First-principles data

When Cd1 Ga1 Nd1 [P-62m, No. 189] is calculated with HSE06, the undoped Seebeck coefficient at 300 K is -13 μV/K, the undoped Seebeck coefficient at 600 K is -23 μV/K and the undoped Seebeck coefficient at 900 K is -25 μV/K.
We ran r2SCAN+rVV10 on S1 Se1 Sn1 [C2/m, No. 12] (evaluated at temperature T = 600 K) and found that its phonon thermal conductivity in the a direction inside one 100 nm grain is 0.58 W/(m·K), its intragranular κ_lat along the b axis (grain size 100 nm) is 4.0 W/(m·K) and its intragrain lattice thermal conductivity along c for a grain size of 100 nm is 4.0 W/(m·K).
We ran r2SCAN+rVV10 and r2SCAN on (H3O)Al(H5O2)F5·2H2O [Pc, No. 7] and found that its highest figure of merit for piezoelectric energy harvesting is 0.44 GPa.
When B4 Dy1 Mo1 [Pbam, No. 55] is calculated with HSE06, the ni at 300 K is 2.9e+15 cm^-3, the ni at 600 K is 1.2e+18 cm^-3 and the ni at 900 K is 1.3e+19 cm^-3.
When monoclinic NiP2 [C2/c, No. 15] is calculated with r2SCAN, the maximum polar-mode LO frequency ωLO is 424 cm⁻¹.
We ran r2SCAN on Ca1 O1 Se1 Zn1 [P63mc, No. 186] (remark: signs depend on the cell's orientation) and found that its piezoelectric coefficient d15 is 16.9 pC/N, its piezoelectric coefficient d31 is 5.4 pC/N and its piezoelectric coefficient d33 is -7.8 pC/N.
We ran r2SCAN on O8 Se2 Sr1 Zn1 [R-3, No. 148] and found that its first moment of the normalized strontium partial phonon density of states is 86 cm⁻¹, its first moment of the normalized zinc partial phonon density of states is 163 cm⁻¹, its first moment of the normalized selenium partial phonon density of states is 338 cm⁻¹ and its first moment of the normalized oxygen partial phonon density of states is 446 cm⁻¹.
When wurtzite-stannite Ag2HgSnSe4 is calculated with r2SCAN+rVV10, the mean force-constant self-term for Ag is 51 N/m, the mean force-constant self-term for Hg is 62 N/m, the mean force-constant self-term for Sn is 180 N/m and the mean force-constant self-term for Se is 113 N/m.
When marcasite FeTe2 [Pnnm] is calculated with r2SCAN, the root-mean-square displacement of Fe along one axis at 0 K is 0.037 Å and the root-mean-square displacement of Te along one axis at 0 K is 0.032 Å.
When Al1 O6 Sc1 Zn3 [R3m, No. 160] is calculated with r2SCAN, the first moment of the normalized zinc partial phonon density of states is 190 cm⁻¹, the first moment of the normalized scandium partial phonon density of states is 278 cm⁻¹, the first moment of the normalized aluminum partial phonon density of states is 429 cm⁻¹ and the first moment of the normalized oxygen partial phonon density of states is 466 cm⁻¹.
In experiments on Hf (P63/mmc), the resistivity is 29.6 μΩ cm (hcp). When hcp Hf [P63/mmc, No. 194] is calculated with r2SCAN, the bulk resistivity at room temperature is 28 uOhm cm.
We ran r2SCAN and HSE06 on Ba1 S3 V1 [Cc, No. 9] and found that its effective e33 along the optimum direction is 0.51 C m⁻², its maximum longitudinal piezoelectric coefficient d33* is 15.5 pC/N, its maximum shear piezoelectric coefficient d is 21.2 pC/N, its magnitude of the hydrostatic piezoelectric strain constant is 8.7 pC/N, its maximum longitudinal piezoelectric voltage coefficient is 109 mV m/N and its maximum piezoelectric coupling k² for the thickness mode is 3.8 %.
When Ba1 F5 Rh1 [P212121, No. 19] (evaluated at temperature T = 300 K) is calculated with r2SCAN, the phonon frequency below which 50% of the heat is carried for a grain size of 100 nm is 46 cm⁻¹ and the phonon frequency below which 90% of the heat is carried for a grain size of 100 nm is 123 cm⁻¹.
When electrons in α-Hg2MoO4 [C2/c] is calculated with HSE06 with spin–orbit coupling, the maximum PF/τ at 300 K is 15 ×10¹⁰ W/(m K² s), the maximum PF/τ at 600 K is 38 ×10¹⁰ W/(m K² s) and the maximum PF/τ at 900 K is 59 ×10¹⁰ W/(m K² s).
When holes in KH4C2PO6 [P21, No. 4] is calculated with HSE06 with spin–orbit coupling (remark: The holes are so heavy that they may hop rather than move in bands, which the calculation assumes), the maximum PF/τ at 300 K is 4.8 ×10¹⁰ W/(m K² s), the maximum PF/τ at 600 K is 4.2 ×10¹⁰ W/(m K² s) and the maximum PF/τ at 900 K is 3.6 ×10¹⁰ W/(m K² s).
When alpha-PbO2-type ZnF2 is calculated with r2SCAN, the root-mean-square displacement of Zn along one axis at 0 K is 0.042 Å and the root-mean-square displacement of F along one axis at 0 K is 0.062 Å.
When F6 Mo1 W1 [R-3, No. 148] is calculated with r2SCAN+U, the ΔEf is -2.6 eV/atom.
When sodalite-type Li4Al3Si3O12Cl is calculated with r2SCAN (remark: signs depend on the cell's orientation), the piezoelectric constant e14 is 0.21 C m⁻².
We ran r2SCAN with spin–orbit coupling on holes in Li1 O3 Ta1 [P-1, No. 2] and found that its Seebeck coefficient at 300 K and a carrier concentration of 1e+18 cm⁻³ is 712 μV/K, its Seebeck coefficient at 300 K and a carrier concentration of 1e+19 cm⁻³ is 514 μV/K, its Seebeck coefficient at 300 K and a carrier concentration of 1e+20 cm⁻³ is 318 μV/K and its Seebeck coefficient at 300 K and a carrier concentration of 1e+21 cm⁻³ is 136 μV/K.
We ran r2SCAN on Ir2Si [Pnma] and found that its frequency of the highest phonon mode is 407 cm⁻¹, its DOS-weighted average phonon frequency ωav is 198 cm⁻¹, its TD derived from the average phonon frequency is 380 K, its largest gap in the phonon spectrum is 63 cm⁻¹, its energy of zero-point lattice vibrations is 36.9 meV/atom and its mass-specific isochoric heat capacity at 298 K is 0.166 kJ/(kg K).
When Al1 Sc1 Se3 [Ama2, No. 40] is calculated with r2SCAN with spin–orbit coupling, the undoped Seebeck coefficient at 900 K is 168 μV/K.
We ran r2SCAN on α-Zn3P2 [P42/nmc, No. 137] and found that its first moment of the normalized zinc partial phonon density of states is 125 cm⁻¹ and its first moment of the normalized phosphorus partial phonon density of states is 275 cm⁻¹.
We ran r2SCAN on GaZrSbO6 [P42nm] and found that its √⟨u_c²⟩ of O at 298 K is 0.066 Å and its 298 K rms displacement ⟨u_⊥c²⟩^(1/2) of oxygen atoms is 0.077 Å.
When electrons in wolframite-type ScNbO4 is calculated with r2SCAN with spin–orbit coupling, the Seebeck coefficient at 900 K and a carrier concentration of 1e+18 cm⁻³ is -839 μV/K, the Seebeck coefficient at 900 K and a carrier concentration of 1e+19 cm⁻³ is -641 μV/K, the Seebeck coefficient at 900 K and a carrier concentration of 1e+20 cm⁻³ is -443 μV/K and the Seebeck coefficient at 900 K and a carrier concentration of 1e+21 cm⁻³ is -250 μV/K.